DFT results

[rev-vdW-DF2] P on Se's site beside a vacancy of Se across the layer in free-standing monolayer 2H-WSe2 (remark: not checked against measurements): pair binding energy for neutral pair from neutral constituents (energy released on pairing) = 0.11 eV